First-principles data

crystal; symmetry; system; theory; longest Eu–neighbour distance in the first coordination sphere [angstrom]; ε_⊥ (normal to the (001) plane) [%]
SrEuAl8; Cmmm; -4.5% biaxial strain in the (001) plane; PBE; 3.481; 4.280